First-principles data

We ran LDA on a neutral missing lithium atom (v$_{\mathrm{Li}}$) (site 1 of 2) in Li$_2$TaNbS$_6$ (R3) (pure-element reservoirs, 30-atom supercell) (remark: doubtful: it includes the strain energy of another functional's geometry) and found that its defect formation energy is 3.3 eV.
When the (11$\bar{2}$0) face of PbSiC$_2$ (P3m1) (5.1 Å slab) is calculated with LDA, the computed smallest direct gap is 0.469 eV.
We ran PBEsol on the (11$\bar{2}$0) face of ordered W$_{0.25}$Mo$_{0.75}$N (P$\bar{6}$m2) (7.1 Å slab) and found that its mean distance to the nearest neighbour is 2.084 Å, its distance between the film's outermost nuclei is 5.539 Å and its shortest distance between two atoms is 2.027 Å.
We ran PBEsol on Zn$_3$MoN$_4$ (Pmn2$_1$) and found that its energy of formation is -0.3 eV/atom.
We ran PBEsol on molybdenum incorporated on the arsenic sublattice (Mo$_{\mathrm{As}}$) in zircon-type lutetium arsenate (1/8 substitution) (remark: doubtful) and found that its substitution energy is -0.7 eV.
Measurements on MnS (α, Fm-3m) find a formation enthalpy of -51.2 kcal/mol (298 K). We ran LDA on manganese(II) sulfide (MnS) (Fm$\bar{3}$m) (remark: doubtful) and found that its energy of formation is -0.4 eV/atom.
When TiSi$_3$O$_8$ (Immm) is calculated with LDA (remark: doubtful: it includes the strain energy of another functional's geometry), the energy of mixing from TiO2 and SiO2 in the P42/mnm structure is 65.63 meV/atom.
We ran LDA on a (010) film of CoCuSi2 (about 12 Å thick (on the ordered crystal's own axes), with Pd for the outermost Cu) and found that its density of states within about 0.2 eV of the Fermi level is 0.422 states/eV per atom.
When the (11$\bar{2}$0) face of WZ indium(III) phosphide (4.2 Å slab) is calculated with r²SCAN, the mean distance to the nearest neighbour is 2.485 Å, the distance between the film's outermost nuclei is 2.495 Å and the shortest distance between two atoms is 2.485 Å.
We ran HSE06 on the (11-20) surface of LiCuClBr (P3m1) (5.8 Å film) and found that its computed smallest direct gap is 4.305 eV.
We ran PET-OMat-S (machine-learned potential) on the (100) face of In$_2$GaAl$_2$Sb$_5$ (Imm2) (4.5 Å slab) and found that its surface energy is 0.4 J/m2.
When a (100) thin film of Pd$_3$In (~8 Å thick ({110} of the parent tetragonal lattice)) is calculated with PBEsol, the density of states within about 0.2 eV of the Fermi level is 0.574 states/eV per atom.
We ran MS2 on the (110) face of chalcopyrite cadmium germanium arsenide (6.3 Å slab) and found that its electron affinity is 4.8 eV.
We ran PBE on Mg$_3$Zn$_3$GaAl$_3$O$_{12}$ (Cm) and found that its hole mass (harmonic mean over directions) is 1.822 m_e and its energy of mixing from Zn6GaAl3O12 and Mg6GaAl3O12 in the Cm structure is -4.425 meV/atom.
When tin incorporated on the gallium sublattice (Sn$_{\mathrm{Ga}}$) in gallium antimonide (GaSb) (I$\bar{4}$m2) (6.25% Sn-doped) is calculated with PBE+D3, the density of states within about 0.4 eV of the Fermi level is 0.407 states/eV per atom.
We ran PBE on ordered Cd$_{0.4}$Zn$_{0.6}$O (Imm2) and found that its energy of formation is -1.3 eV/atom.
When ScInO$_3$ (R3c) is calculated with SevenNet-l3i5 (machine-learned potential), the bulk modulus is 160 GPa.
We ran PET-OMat-S (machine-learned potential) on MgCdGe$_2$As$_4$ (I$\bar{4}$) and found that its energy of formation is -0.2 eV/atom.
We ran PBEsol on the (001) face of marcasite iron ditelluride (7.7 Å slab) and found that its surface energy is 1.1 J/m2.
When bulk AlP (zincblende, F-43m) is measured, the band gap is 2.45 eV (298 K, indirect). We ran HSE06@PBE on the (110) face of cubic aluminium phosphide (9.7 Å slab) and found that its computed band gap is 1.7 eV.
When a neutral silicon-on-germanium antisite (Si$_{\mathrm{Ge}}$) (site 5 of 7) in ordered Ge$_{0.875}$Si$_{0.125}$ (Pmn2$_1$) (Ge-rich limit, 32-atom supercell) is calculated with r²SCAN (remark: doubtful: it includes the strain energy of another functional's geometry), the defect formation energy is -0.2 eV.
When the (001) surface of AuCuAl2 (P21/m) (12.6 Å film) is calculated with PBEsol (remark: doubtful), the density of states within about 0.2 eV of the Fermi level is 0.312 states/eV per atom.
When the (0001) face of corundum-type lutetium(III) sulfide (12.0 Å slab) is calculated with r²SCAN, the electron affinity is 4.8 eV.
When a 2D form of HgSbSe$_2$S is calculated with PBE (remark: doubtful: it includes the strain energy of another functional's geometry), the energy of mixing from HgSbS3 and HgSbSe3 as such sheets is 2.949 meV/atom.